Computed values

| Compound | Symmetry | Method | Shear modulus [GPa] | Young's modulus [GPa] |
|---|---|---|---|---|
| NiIrWO₆ | Cmm2 | r2SCAN | 86 | 228 |
| ZnPt₁₁Sn₁₂Te₁₂ | P1 | r²SCAN+rVV10 | 52 | 134 |
| Ca₂PtO₄ | P6̄2m | r2SCAN | 69 | 177 |
| MnFeCo | P2₁/m | r2SCAN | 85 | 214 |
| Tl3InSn3O12 | P-1 | r2SCAN | 56 | 150 |
| LaPdGe | I4₁md | r2SCAN | 28 | 77 |
| UNi2Zn3 | Imm2 | r2SCAN | 40 | 109 |
| CoReN₂ | P6̄ | r2SCAN | 113 | 295 |